Computed values

| Compound | Symmetry | Case | Functional | Remark | Result |
|---|---|---|---|---|---|
| GaAl3As3Sb | P3m1 | (11-20) surface, 4.1 Å film | HSE | - | E$_{vac}$ − E$_{VBM}$ 6.0 eV |
| trinickel phosphide | #63 | (001) surface plane, t$_{film}$ = 9.9 Å | GGA-PBEsol | - | electron work function 4.2 eV |
| Sn$_3$Nb$_2$Zr$_3$ | #193 | neutral interstitial Sn ($\mathrm{Sn_{i}}$), pure-element reservoirs, 32-atom supercell | LDA | doubtful: it includes the strain energy of another functional's geometry | formation energy E$_f$ -1.0 eV |
| Be$_{16}$PO$_{15}$ | #8 | - | r²SCAN | - | lattice parameter a 8.983 angstrom; b lattice parameter 10.90 angstrom; unit-cell edge length c 6.559 angstrom |
| Al$_2$In$_3$Ti$_3$ | #189 | (10$\bar{1}$0) surface plane, t$_{film}$ = 19.2 Å | GGA-PBEsol | - | electron work function 3.9 eV |
| Co$_3$Ti$_7$ | #186 | neutral Ti-site vacancy ($\mathrm{V_{Ti}}$) (site 1 of 3), 40-atom supercell | r²SCAN | - | DOS near E$_F$ (about ±0.4 eV) 1.129 states/eV per atom |
| Pt$_4$S$_6$TeSe | #8 | - | r2SCAN+D3(BJ) | - | volumetric mass density 8.263 g/cm³; ⟨d$_{NN}$⟩ 2.417 angstrom; lattice parameter a 10.40 angstrom; b lattice parameter 7.250 angstrom; unit-cell edge length c 8.142 angstrom; lattice angle β of the conventional cell 129.5 deg |
| AlY$_3$N | #221 | Pb substituting for Al ($\mathrm{Pb_{Al}}$), 1 in every 7 substituted | HSEsol | - | DOS near E$_F$ (about ±0.4 eV) 0.350 states/eV per atom |